First-principles data

Within r2SCAN ΔSCF on r2SCAN+rVV10 geometries, a Ti atom (bonded to 4 Br, and to O of the surface) of intact adsorbed TiBr4 on α-cristobalite SiO2(101) with 2.4 OSiMe3 and 2.4 OH per nm² (coverage 0.61 per nm²) (remark: its lab check passed, but had no case like this; one of several forms of this termination; its calibration, in a metal, may not carry over; less sure, as electrons probably drifted into a level that the hole pulls down; less sure for a transition metal in a compound) is found to have a core-level Ti 2p3/2 binding energy (from the vacuum level of the adsorbate-free surface, calibrated to one measured line) of 462.65 eV.

the reaction C2H2* → CHC* + H* on Al-terminated NiAl(100) was studied in optB88-vdW//rev-vdW-DF2 (remark: not checked against measurements), where its reaction energy (each species adsorbed separately) equals 0.50 eV.

Within r2SCAN+rVV10//rev-vdW-DF2, the Mo(CH2CHCH2)(CO)2* fragmentation step giving Mo(CH2CHCH2)(CO)* + CO* on an Mo(111) slab (remark: this method puts whole depositions too far uphill) is found to have a reaction energy (each species adsorbed separately) of 0.11 eV.

Random substitution of aluminum by germanium in copper dialuminide (CuAl2) (I4/mcm) (2.9 per 100 lattice sites, or 4% of the Al sites) was studied in r2SCAN on PBEsol geometries, where its rough share of the projected density of states at the Fermi level (on Cu) equals 53 %, its rough share of the projected density of states at the Fermi level (on Al) equals 43 % and its rough share of the projected density of states at the Fermi level (on Ge) equals 4 %.

B on O's site in MgO (Fm-3m) was studied in r2SCAN meta-GGA (remark: may be far off, from a poor partition), where its Bader charge of the B atom (defect charge +4) equals 2.34 e.

A H interstitial defect complexed with a Mg-on-Ga substitution (H_i–Mg_Ga) in gallium phosphide (GaP) (charge 0, atom: P with 1 H at 1.41 Å and 3 Ga at 2.37 to 2.38 Å, 1.4 Å from the defect) was studied in HSE06 ΔSCF on r2SCAN geometries (remark: such values missed their lab check, which had only other elements; one k-point can split like atoms by about 0.3 eV), where its core-level P 2p binding-energy shift (relative to the perfect crystal) equals 0.81 eV.

Within PBEsol ΔSCF on r2SCAN+rVV10 geometries, a Mo atom (in C5MoO5; bonded to 5 C, and to 3 Co of the surface) of the adsorbed product of the step Mo(CO)6 → Mo(CO)5* + CO* on clean Co(0001) (coverage 1.19 per nm²) (remark: its lab check passed, but had no case like this; its calibration, in a metal, may not carry over; the product may have lower forms; less sure for a transition metal in a compound) is found to have a core-level Mo 3d5/2 binding energy (from the Fermi level, calibrated to one measured line) of 227.62 eV.

A Ru-on-In substitution (Ru_In) in AlInP2 (P-4m2) was studied in r2SCAN with HSE06 band edges (remark: less sure for a partly filled d or f shell), where its transition level above valence band (+1/0) equals 0.94 eV, its transition level below conduction band (+1/0) equals 1.33 eV, its transition level above valence band (0/-1) equals 1.53 eV and its transition level below conduction band (0/-1) equals 0.74 eV.

Within HSE06 hybrid DFT, a Mg-on-Hf substitution complexed with a C-on-O substitution (Mg_Hf–C_O) in HZO (HfZrO4) (Pc) (polar orthorhombic phase, Hf and Zr in alternate (001) planes, charge +1, spin 1/2, on the O site with 2 Hf and 1 Zr at a mean 2.11 Å, about C1 symmetry, nucleus: O with 2 Zr at 2.10 to 2.30 Å and 2 Hf at 2.13 to 2.20 Å, 2.61 Å from the atom with the most spin) (remark: this charge is never the stable one) is found to have a net p spin on the atom (in its PAW sphere) of 0.014 electrons.

Within optB88-vdW//rev-vdW-DF2, HI adsorbed on Al-terminated Ni2Al3(10-11) (remark: the same calculation in rev-vdW-DF2 missed its lab check on binding energies; some starts fell apart, so it may be short-lived) is found to have a harmonic free energy of adsorption at 10 Pa (200 °C) of 0.57 eV, a harmonic free energy of adsorption at 10 Pa (300 °C) of 0.78 eV and a harmonic free energy of adsorption at 10 Pa (400 °C) of 0.99 eV.

Within PBEsol at r2SCAN's lattice, a C-site vacancy complexed with a N-on-C substitution (V_C–N_C) in beta-silicon carbide (3C polytype, charge -1, Cs symmetry, atom: the defect's N, with 3 Si as neighbours) is found to have a single-atom (Einstein) wavenumber (stiffest axis, with all other atoms held) of 694 cm-1.

Argon trapped by the ruthenium vacancy in Al3Ru2 (I4/mmm) (Ar next to 9 Al and 5 Ru) was studied in PBEsol on rescaled r2SCAN geometries (remark: not checked against measurements; the small cell strains the interstitial, raising its energy), where its binding energy of interstitial Ar to the vacancy (positive if they attract, without zero-point energy) equals 4.88 eV and its binding energy of interstitial Ar to the vacancy (positive if they attract, with zero-point energy from r2SCAN) equals 4.90 eV.